1. Mg₂TiSiO₆ [#148], R-3 chemical order, 0% hetero-pairs: SevenNet-0 (machine-learned potential) ΔE vs. R3 order -7.925 meV per atom
2. In₃ScO₆ [#155]: GGA-PBE ΔE vs. R3 order -0.583 meV per atom
3. CdP₂SnS₆ [#148], R-3 chemical order, 0% hetero-pairs: DFT-LDA (remark: doubtful: it includes the strain energy of another functional's geometry) ΔE vs. R3 order 8.061 meV per atom
4. ordered In₁.₅Ga₀.₅O₃ [#148], R-3 chemical order, 50% hetero-pairs: MACE-MPA-0 (machine-learned potential) ΔE vs. R3 order 6.493 meV per atom
5. ScInAl₂O₆ [#155], R32 chemical order, 100% hetero-pairs: DFT-LDA (remark: doubtful: it includes the strain energy of another functional's geometry) ΔE vs. R3 order 4.565 meV per atom
6. Sc₃GaO₆ [#155], R32 chemical order, 50% hetero-pairs: GGA-PBE ΔE vs. R3 order 6.188 meV per atom
7. ordered Ga₀.₅Al₁.₅O₃ [#148], R-3 chemical order, 50% hetero-pairs: PBEsol+D3 (remark: doubtful: it includes the strain energy of another functional's geometry) ΔE vs. R3 order 3.060 meV per atom
8. ordered In₀.₅Ga₁.₅O₃ [#148], R-3 chemical order, 12% hetero-pairs: PBE+D3(BJ) (remark: doubtful: it includes the strain energy of another functional's geometry) ΔE vs. R3 order 3.734 meV per atom
9. Ga₃ScO₆ [#155]: GFN1-xTB (tight binding) ΔE vs. R3 order 116.6 meV per atom
10. ScGa2AlO6 [R-3], R-3 order with 0% unlike pairs: SevenNet-0 (machine-learned potential) ΔE vs. R3 order 0.198 meV per atom
11. BiInGa₂O₆ [#148], R-3 chemical order, 100% hetero-pairs: r2SCAN meta-GGA (remark: doubtful: it includes the strain energy of another functional's geometry) ΔE vs. R3 order 8.358 meV per atom
12. ordered Ga₁.₅Al₀.₅O₃ [#155], R32 chemical order, 50% hetero-pairs: GFN1-xTB (tight binding) ΔE vs. R3 order 6.346 meV per atom
13. Sc₂InGaO₆ [#155], R32 chemical order, 100% hetero-pairs: optB88-vdW (remark: doubtful: it includes the strain energy of another functional's geometry) ΔE vs. R3 order 24.60 meV per atom
14. Li₂NbTaO₆ [#148], R-3 chemical order, 0% hetero-pairs: GGA-PBE ΔE vs. R3 order -1.135 meV per atom
15. TlInV₂O₆ [#148], R-3 chemical order, 0% hetero-pairs: PET-OMat-S (machine-learned potential) ΔE vs. R3 order 15.25 meV per atom
16. ScGaAl₂O₆ [#155], R32 chemical order, 75% hetero-pairs: HSE03 (remark: doubtful: it includes the strain energy of another functional's geometry) ΔE vs. R3 order 2.349 meV per atom